Calculated properties

Task: estimate the r2SCAN+SOC result for La4Bi3Te [I4/mmm] (remark: doubtful: it includes the strain energy of another functional's geometry).
Answer: formation enthalpy -1.45 eV atom⁻¹

Task: estimate the HSEsol result for manganese ditelluride (MnTe₂) [P3̄m1].
Answer: calculated E_gap 0.00 eV

Task: estimate the N12 result for AuBaS₃Sc [P2₁/m].
Answer: effective mass of electrons 0.61 m_0

Q: What does DFT (r2SCAN) give for Ca2AgAu3Ge2S4Se4 [P2]?
A: The directionally averaged hole effective mass (harmonic mean) is 0.592 m_0.

Task: estimate the r2SCAN+D3(BJ) result for an atomically thin sheet of Te₆V₂Zr [C2/m] (2L) (remark: doubtful: the cells may differ in a second way, such as a distortion that only some of them made, so their differences needn't come from the stated change).
Answer: density of electronic states g(E) within roughly 0.2 eV on either side of the Fermi level 0.500 states/eV per atom, near-EF spin polarization 59.25 % and max. atomic spin moment ms 1.777 μB

Q: What does HISS give for a (10-11) film of Mg2LaAs2 (about 10 Å thick (on the ordered crystal's own axes), with P for the outermost As)?
A: The work function is 4.44 eV.

Q: What does vdW-DF-cx give for zirconium replacing niobium (Zr_Nb) (next to 2 Al, 6 Mo and 6 Nb) in AlMo₅Nb₆ [C2/m] (site fraction 1/12) (remark: doubtful: it includes the strain energy of another functional's geometry)?
A: The substitution energy is 0.15 eV.

Task: estimate the r2SCAN+SOC result for the (110) surface of La₅PtZn₄ [P4/mmm] (10.5 Å slab).
Answer: density of electronic states g(E) within roughly 0.2 eV on either side of the Fermi level 0.794 states/eV per atom

Task: estimate the DFT (r2SCAN) result for the (101̄1) surface of Ga₈MgPd₆ [R3̄] (11.8 Å slab).
Answer: work function 4.53 eV

Q: What does PBEsol+DMFT give for a neutral missing fluorine atom (v_F) (next to 1 Al) in weberite-type Ag₂AlCoF₇ (44-atom supercell)?
A: The maximum PM-phase persistent d-shell moment is 2.933 μB and the maximum short-time (τ = 0) d-shell moment is 2.944 μB.

Q: What does DFT (r2SCAN) give for gold replacing silver (Au_Ag) (site 2 of 2) in Ag₅F₈La [I4̄m2] (site fraction 1/10)?
A: The calculated largest gap near EF is 1.490 eV and the calculated energy gap between occupied and unoccupied states is 1.490 eV.

Q: What does rev-vdW-DF2 give for TiPtSe3Te [Cm]?
A: The calculated E_gap is 0.00 eV.

Q: What does HSEsol give for the (010) surface of orthorhombic CoGeMn (7.4 Å slab)?
A: The calculated E_gap is 0.00 eV.

Q: What does rev-vdW-DF2 give for the (001) surface of BiIn₂Sr [Pmmn] (15.2 Å slab)?
A: The density of electronic states g(E) within roughly 0.2 eV on either side of the Fermi level is 0.420 states/eV per atom.

Q: What does DFT-PBEsol give for Ba₂FeLaO₆ [Fm3̄m] (remark: not the ground state)?
A: The max. atomic spin moment ms is 2.316 μB.

Task: estimate the PET-OMat-S (machine-learned potential) result for AsCa₄H₄P₃Zn₄ [Cm].
Answer: volume 17.2 Å³ per atom

Task: estimate the hybrid DFT (HSE06) result for iron replacing silicon (Fe_Si) (site 1 of 2) in two-layer pseudowollastonite (calcium metasilicate) (site fraction 1/6).
Answer: unit cell dimension a 11.94 Å, lattice parameter b 6.830 Å, cell length c 10.60 Å, avg. dopant–NN distance (4 neighbors) 1.764 Å and relative variation of the volume per atom 0.705 %

Q: What does hybrid DFT (HSE06) give for the (110) surface of C₄Hf₃Zr [P4/mmm] (11.6 Å slab)?
A: The work function is 4.22 eV.

Q: What does hybrid DFT (HSE06) give for Ca4NiS6 [R-3c]?
A: The formation enthalpy is -1.59 eV atom⁻¹.

Q: What does DFT (r2SCAN) give for In₃Se [C2/m]?
A: The volume is 26.7 Å³ per atom.

Task: estimate the DFT-PBEsol result for CuHfPd₂ [Pmmn].
Answer: density of electronic states g(E) within roughly 0.4 eV on either side of the Fermi level 0.408 states/eV per atom

Q: What does DFT (r2SCAN) give for the (010) surface of Co₃Ni₂Ru₂ [Cm] (3.6 Å slab) (remark: doubtful)?
A: The surface energy is 2.47 J/m^2.

Task: estimate the DFT-PBEsol result for Cr₂Hf₃Mn₆Zr [R3m].
Answer: crystallographic density Dx 10.58 g/cm³, mean nearest-neighbour (NN) spacing 2.545 Å, unit cell dimension a 4.973 Å, cell length c 23.31 Å, mean separation ⟨d⟩ between zirconium and its 16 closest neighbors 2.909 Å and mean separation ⟨d⟩ between hafnium and its 16 closest neighbors 2.905 Å

Task: estimate the r2SCAN+SOC result for tantalum replacing ruthenium (Ta_Ru) in Al₂Ru [I4/mmm] (site fraction 1/9) (remark: doubtful: the moment doesn't fit the electron count, so bands are partly filled on this k-mesh).
Answer: cell spin magnetic moment 2.659 μB, max. atomic spin moment ms 0.970 μB and magnitude of the largest atomic orbital magnetic moment 0.022 μB

Task: estimate the SCAN+rVV10 result for a neutral zinc-on-rhodium antisite (Zn_Rh) in CuO₄RhZn [Imma] (28-atom supercell).
Answer: density of electronic states g(E) within roughly 0.4 eV on either side of the Fermi level 0.621 states/eV per atom

Task: estimate the MACE-MPA-0 (machine-learned potential) result for the (100) surface of Ti2ZnSn [I4/mmm] (6.0 Å film).
Answer: surface energy 1.37 J/m^2

Task: estimate the hybrid DFT (HSE06) result for the (101̄1) surface of N₄Sc₃Zr₂ [R3̄m] (11.0 Å slab).
Answer: density of electronic states g(E) within roughly 0.2 eV on either side of the Fermi level 0.358 states/eV per atom

Task: estimate the AM05 result for zirconium replacing niobium (Zr_Nb) in Co₅Nb [F4̄3m] (site fraction 1/4).
Answer: density of electronic states g(E) within roughly 0.4 eV on either side of the Fermi level 1.441 states/eV per atom, near-EF spin polarization -63.63 %, cell spin magnetic moment 24.33 μB and max. atomic spin moment ms 1.609 μB

Q: What does WC give for the (101) surface of YB2C2 [I4/mcm] (6.4 Å film)?
A: The density of electronic states g(E) within roughly 0.2 eV on either side of the Fermi level is 0.315 states/eV per atom.

Q: What does DFT (LDA) give for gallium replacing zinc (Ga_Zn) (site 1 of 2) in Cd₃S₄Zn [P3m1] (site fraction 1/6) (remark: doubtful: it includes the strain energy of another functional's geometry)?
A: The substitution energy is 1.06 eV.

Task: estimate the SevenNet-0 (machine-learned potential) result for Mo5Ir4Ni [P4/mmm].
Answer: lowest Γ-point phonon frequency excluding acoustic modes (imaginary reported as negative) 36.20 cm-1

Task: estimate the DFT (r2SCAN) result for the (101̄0) surface of Ge₂HfNi₃ [P6₃/mmc] (3.5 Å slab).
Answer: density of electronic states g(E) within roughly 0.2 eV on either side of the Fermi level 0.915 states/eV per atom